DFT results

trivalent Si center back-bonded to two Si atoms and one O atom near the interface of Si(001)/SiO2/Al2O3, 0.5 Å into the Si from interface 1, the upper (001) face of Si against SiO2, total charge 0, reaction: Si• + H2 → Si-H + H by HISS (remark: one path at one site in one model; the released atom ends up bonded, not free; the same calculation in HSE06 missed its lab check) -> initial-state energy relative to the isolated neutral dangling bond and gas-phase H2 0.20 eV, transition-state energy, ETS, with the bare neutral dangling bond and H2 in the gas phase as the energy zero 1.06 eV, final-state energy on the reaction path, measured from the unreacted neutral dangling bond and isolated H2 0.33 eV
Cl/Al(100) at a coverage of 3.1 atoms/nm², recoil ejection of AlCl from the surface, kick along the outward normal to the group fragment of 1 Al and 1 Cl as a whole with ligands that it shared with its neighbours, which has 6 Al-Al and 1 Cl-Al bonds to the surface and whose Al lies 3.98 Å below the highest atom, 1.27 nm² cell at 0 K, one trajectory after a recoil of 4.351 eV by r2SCAN molecular dynamics -> kinetic energy of the fragment of 1 Al and 1 Cl along the normal (at 15.17 fs) 3.85 eV, kinetic energy of the fragment of 1 Al and 1 Cl along the normal (at 31.4 fs) 2.98 eV, kinetic energy of the fragment of 1 Al and 1 Cl along the normal (at 49.19 fs) 2.22 eV, kinetic energy of the fragment of 1 Al and 1 Cl along the normal (at 67.57 fs) 1.65 eV, kinetic energy of the fragment of 1 Al and 1 Cl along the normal (at 93.01 fs) 1.14 eV, kinetic energy of the fragment of 1 Al and 1 Cl along the normal (at 120.28 fs) 0.76 eV
hydroxylated (-111) facet of m-HfO2 bearing 2.3 terminal and 2.3 bridging OH groups plus 2.3 adsorbed H2O per nm², O atom (bonded to Ru; accepting an H bond from O) of intact adsorbed RuO4, coverage 0.76 per nm² by r2SCAN+rVV10 (remark: a bond of the surface opens) -> r(O-Ru) 1.74 Å, H···A hydrogen-bond length (accepted from O) 1.84 Å, perpendicular height above the outermost heavy atom of the adsorbate-free substrate 0.4 Å
atomic H adsorbed on Ru(10-15) precovered with 1.2 dmpd per nm², 1.69 nm² cell, dmpd: 2,4-dimethylpentadienyl by rev-vdW-DF2 -> net Bader charge of the adsorbate -0.29 e, adsorption-induced work function change 0.04 eV, harmonic ν_max of the adsorbate 1296 cm⁻¹
sapphire (aluminium oxide), copper in an interstitial position paired with substitutional calcium on the aluminum site (Cu_i–Ca_Al), in its lowest form at each charge by DFT-HSE06 (remark: not checked against measurements) -> trap level Et − Ev (+1/0) 3.15 eV, linear pressure coefficient of ε(+1/0) − E_VBM -8 meV/GPa, pressure coefficient of the energy separation from the (+1/0) level up to the CBM 60 meV/GPa
substitutional Nb on the Ti site in amorphous TiSi, mean over sites by DFT-r2SCAN (remark: not checked against measurements; a learned potential made the glass; sites were chosen for an easy hop of the host's atom) -> Eb(solute–V_Ti), neighbouring pair, positive for attraction 0.05 eV, hopping barrier to a neighbouring vacant Ti site 1.17 eV, difference in vacancy-mediated diffusion activation energy from Ti self-diffusion, taken as barrier difference less vacancy binding energy 0.21 eV
AlMe2(OiPr) adsorbed on Ge(100)-(2×1), with one Cl on each dimer atom, coverage 0.78 per nm², intact by r2SCAN+rVV10 (remark: at best metastable, as a reacted form is lower in r2SCAN+rVV10) -> net Bader charge of the adsorbate 0.02 e, vacuum energy level shift on adsorption 0.16 eV
H-terminated Si(100)-(2×1) (one H per dimer atom), band of the skeletal bend at Mo bonded to three N and Si (mixed with the motion of the slab's own bonds; the lower in wavenumber of 2 such; one mode per cell) at the reacting site after the step Si-H* + Mo(NtBu)2(NMe2)2 → Si-Mo(NtBu)2(NMe2)* + HNMe2, 1.2 nm² cell by DFT-PBEsol (remark: the product may have lower forms; less sure, as it couples to atoms that were held) -> harmonic vibrational frequency 303 cm⁻¹